Calculated properties

1. Si–O bond cleavage in Si(OSiH3)2F-OSiH3 (SiO2 cluster model) by acetic acid in aqueous solution, associative pathway, 3 additional explicit waters, etchant concentration 1 mol/L: LC-ωPBE-D3(BJ)/SMD//B3LYP-D4 (remark: this method missed its lab check) ΔG‡(25 °C, largest rise from reactants or any earlier minimum) 80.8 kJ mol⁻¹, log10 of the per-bond transition state theory rate in s⁻¹ at 25 °C in 1 M etchant -1.4
2. the reaction CH3O* → CH3* + O* on Si/Ti-terminated C54-TiSi2(131) (axes a < b < c): optB88-vdW//rev-vdW-DF2 (remark: the same calculation in rev-vdW-DF2 missed its lab check) reaction barrier measured from the adsorbed reactant 1.45 eV
3. reaction Ir(cod)(Cp)* → Ir(cyclo[CCHCHCHCH])(cod)* + H* on Ir(211) precovered with 7.7 NH per nm², 1.82 nm² cell, cod: 1,5-cyclooctadiene: optB88-vdW//rev-vdW-DF2 (remark: the same calculation in rev-vdW-DF2 missed its lab check on clean surfaces' barriers; an adsorbate's ring lies on the surface, and has nearly left its metal) reaction barrier measured from the adsorbed reactant 0.75 eV
4. interstitial O at the interface between SiO2 and Si0.75Ge0.25(001) strained to the Si lattice, depth 1.8 Å in Si0.75Ge0.25 (interface 1), 2-fold Si coordination for q = 0, 2-fold for q = -2: HISS (remark: one site in one model; one charge is only metastable; its rebonding leaves an atom further out short of a bond; its depth differs with its charge; the same calculation in HSE06 missed its lab check) thermodynamic charge transition level ε(-1/-2) referenced to the Si0.75Ge0.25 valence band maximum 1.45 eV
5. hydroxylated monoclinic HfO2(001), with 7.6 bridging OH per nm², loss peak (mostly the O-H stretch of hydrogen-bonded OH bonded to two Hf; the 2nd highest in wavenumber of 3 such) in the infrared difference spectrum (after less before, reacting groups only, field normal to the surface, 20 cm-1 line width) of the step O-H* + (O)2HfCl2* → (O)3HfCl* + HCl (earlier: HfCl4 binds at O-H and loses Cl as HCl, then the grafted group loses Cl as HCl to another O-H; one surface proton had also moved), 1.1 nm² cell: r2SCAN+rVV10 (remark: such values missed their lab check in r2SCAN+rVV10; the product may have lower forms) ν̃_harm 3321 cm^-1
6. O vacancy near the interface of HfO2/SiO2 on Si(001) (model 2), depth 4.6 Å into a-HfO2 from the second SiO2–HfO2 interface (interface 3), bonded to 3 Hf: TASK (remark: one site in one model; shallow levels aren't counted; a lower structure may be missing) Fermi-level-independent charge state within the band gap of Si 2 e
7. ZrSSe/SnSe2 van der Waals bilayer in AbC BcA stacking, upper ZrSSe layer with S facing SnSe2, Se facing vacuum and Zr in between, site order bottom to top, uppercase = anion, coherently strained layers: rev-vdW-DF2 (remark: not checked against measurements) energy of the valence band top measured from the vacuum level above -6.002 eV, conduction-band minimum (CBM) measured from the upper-surface vacuum level -5.529 eV
8. a shorted capacitor of polar (Pca21) HfO2 (001) between W(110) electrodes, 8 cation planes thick, bcc W strained to fit the film, abrupt single-domain model, polarization counted from cubic fluorite, with 1/2 O removed and 1/2 N added for each outermost cation at its top interface, polarized toward the top interface: PBEsol with a finer k-mesh on r2SCAN+rVV10 geometries (remark: the same calculation in HSE06 missed its lab check) n-type Schottky barrier with polarisation pointing away from the interface 1.47 eV, n-type Schottky barrier with polarisation pointing towards the interface 1.16 eV, depth of the valence-band maximum below the electrode Fermi level (P away from the interface) 2.90 eV, hole Schottky barrier height with polarization pointing toward the interface 3.21 eV
9. amorphous oxide with a metal composition of In:Ga:Zn = 4:1:1, O atom (bonded to 3 In and 1 Zn; 2.60 Å from the defect) at an O vacancy with one H 3.6 Å away (charge -1; as H on metal; the missing O was bonded to 2 In, 1 Ga and 1 Zn; the metals nearest to the vacant site are Zn at 1.8 Å, In at 1.8 Å, Zn at 2.5 Å, In at 2.7 Å and In at 3.5 Å): LAK on r2SCAN geometries (remark: such values missed their lab check; a learned potential made the glass; it may ionize in a larger cell; metals trap two of the electrons, and in HSE06 such forms are almost never as stable as charge +1) ¹⁷O quadrupolar coupling constant C_Q -3.04 MHz
10. RhAl in Pm-3m, Ru migration by the vacancy mechanism, on Rh's site, paired with a vacancy of Rh: DFT (r2SCAN) net atomic charge of Ru from Bader analysis, lowest-energy state -2.36 e, Ru magnetic moment in the lowest-energy configuration 0 Bohr magnetons, relaxation volume Ω_rel of the lowest-energy state -4.6 Å3, nearest ruthenium-aluminum separation in the lowest-energy state 2.56 Å, nearest ruthenium-rhodium separation in the lowest-energy state 2.99 Å
11. F-terminated Si0.5Ge0.5(100)-(2×1) surface with one F per dimer atom, etch step F(g) → F (on its neighbour Si), with the surface's Si-Si parted (the first reaction of F• near the Ge-Si back bond of (*Ge)(*Si)(*SiF)GeF), near the site: one Si atom starts bonded to Si at 2.34, Si at 2.37, Si at 2.37, Ge at 2.40 Å, 1.22 nm² cell: HSE06-D3(BJ)//r2SCAN+rVV10 (remark: this method missed its lab check on barriers; a barrierless path may exist; a lower path may exist; another bond may react more easily; its electronic state is in doubt; one random arrangement of the alloy; semilocal DFT tends to lower or remove radicals' barriers; the etchant has already bound at the start; the saddle covers only part of the step; the saddle may be that of another motion) transition-state energy relative to the final state, ETS − EFS 0.94 eV
12. a-GaZnO (Ga:Zn = 1:5), O atom (bonded to 1 Ga and 3 Zn; 2.78 Å from the defect) (the lower in coupling of 2 such) at an O vacancy holding one H (charge -1; as H on metal; the missing O was bonded to 2 Ga and 1 Zn; nearest metals Ga at 1.6 Å, Zn at 2.0 Å, Ga at 2.9 Å, Zn at 3.0 Å and Zn at 3.3 Å): DFT (r2SCAN) (remark: such values missed their lab check; a learned potential made the glass; metals trap two of the electrons, and in HSE06 such forms are almost never as stable as charge +1) ¹⁷O quadrupolar coupling constant C_Q -3.49 MHz, ηQ 0.23
13. the reaction Al(CH3CH(CH2)CH3)2I* → Al(CH3CH(CH2)CH3)2* + I* on Al/Cu-terminated η2-CuAl(001) (axes b < c < a): rev-vdW-DF2 (remark: this method puts whole depositions too far uphill) reaction energy relative to isolated adsorbed species, without coadsorbate interactions -0.01 eV
14. oxygen vacancy near the HfO2/Ge(001) interface, 3.4 Å into the amorphous HfO2 from interface 1, the upper (001) face of Ge against HfO2, at a site bonded to 3 Hf, Fermi level at the VBM of Ge, against O2 molecules: HISS (remark: one site in one model; a lower structure may be missing; not checked against measurements) formation energy (q = +2) 1.61 eV
15. hydroxylated wurtzite ZnO(0001), with 5.6 bridging OH per nm², ordered monolayer of the aminosilane C22H49NSi (O-H* + R-SiMe2(NMe2) → O-SiMe2R* + HNMe2, R = octadecyl), surface density 2.77 molecules per nm², 1 in each cell: optB88-vdW on rev-vdW-DF2 geometries (remark: not checked against measurements; the polar slab has an unscreened field) SAM formation energy per molecule vs the unfunctionalized surface and gas-phase precursor (negative if exothermic) -2.88 eV
16. a 3-atom Mo cluster on bare Si(100), with buckled dimers (p(2×2)), lowest form found, unreacted with the surface: rev-vdW-DF2 (remark: the same calculation in r2SCAN+rVV10 missed its lab check; may include a change of the surface itself; an atom lies within the surface; the intact adatom is only metastable; rests on an intact structure that is metastable against reacting with the surface) energy gain per atom on clustering of isolated adatoms (positive if clustering is favourable) 0.34 eV, ΔE for detaching one adatom to infinite separation on the surface 0.77 eV
17. HfC in Fm-3m, Rh migration by the vacancy mechanism, on Hf's site, paired with a vacancy of Hf: optB86b-vdW on r2SCAN geometries (remark: not checked against measurements; a lower path may be missing; activation energies built on it missed their lab check) 3D migration barrier 4.47 eV, highest transition-state energy among the impurity hops, referenced to the ground-state impurity–vacancy complex 3.24 eV
18. chromium adatom on osmium (0001): RPBE (remark: the same calculation in r2SCAN+rVV10 missed its lab check on barriers; functionals disagree on its spin) adatom migration barrier for hopping in the most favorable direction 0.247 eV
19. orthorhombic AlHf in Cmcm, #63, Cl at a vacancy of Al near Al on Hf's site: DFT (r2SCAN) Ω_rel (supercell size: 192 sites) -2.3 Å3, shortest defect–Hf distance 2.44 Å
20. gaseous MoCl3(OEt), name: trichloro(ethoxo)molybdenum: binary-encounter-Bethe (BEB) theory on G0W0 levels//ωB97X-D3(BJ) (remark: not checked against measurements) total electron impact ionisation cross-section at 10 eV 0.185 Å², total electron impact ionisation cross-section at 12 eV 0.603 Å², total electron impact ionisation cross-section at 15 eV 3.20 Å², total electron impact ionisation cross-section at 20 eV 8.43 Å², total electron impact ionisation cross-section at 30 eV 15.6 Å², total electron impact ionisation cross-section at 50 eV 21.3 Å²
21. α-cristobalite SiO2(101) surface with 4.9 single silanols/nm², etch step (*O)3Si(NH2) + HF(g) + H2O(g) → (*O)3SiF + H2O(g) + NH3(g) (HF replacing NH2, with H2O as the proton's relay), simulation cell of 1.63 nm²: rev-vdW-DF2//r2SCAN+rVV10 (remark: not checked against measurements; a proton is already shared or passed in the adsorbed state; other bonds change too) simultaneous adsorption energy of both reactant molecules (below zero when bound) -1.53 eV
22. C interstitial near the 4H-SiC(11-20)/nitrided SiO2 interface, 0.1 Å into the amorphous SiO2 from interface 2, bonded to 1 H + 1 N + 1 Si at charge +2, bonded to 1 O + 2 Si at charge -2, Fermi level at the VBM of 4H-SiC, against graphite: hybrid DFT (HSE06) (remark: one site in one model; includes a wider rearrangement of the stack; its rebonding leaves an atom further out short of a bond; not checked against measurements) formation energy (q = -1) 7.25 eV
23. alpha-Al2O3 in R-3c, interstitial Fe, net spin 0 μB at charge +2 and 1 μB at charge +1, in a metastable form at charge +1: DD-r2SCAN (remark: the spin is unsure; a lower electronic state was found; such values missed their lab check) Eem^vert (e⁻ capture, initial q = +2) 2.38 eV, vertical absorption energy for exciting an electron from the defect at charge +1 to the conduction band 5.89 eV, vertical luminescence energy for valence-band hole capture, initial defect charge +1 4.26 eV, optical ionization energy (vertical) for hole detrapping from charge +2 7.77 eV
24. a-InZnO (In:Zn = 1:2), O atom (bonded to 2 In and 2 Zn; 2.78 Å from the defect) at interstitial H (charge -1; as H on metal; nearest metals Zn at 1.8 Å, In at 2.0 Å, Zn at 2.8 Å, Zn at 3.0 Å and In at 3.0 Å): HSE06 on r2SCAN geometries (remark: such values missed their lab check; a learned potential made the glass; usually not the lowest form at this charge; the sign means little, as η is near 1) ¹⁷O quadrupolar coupling constant C_Q 2.26 MHz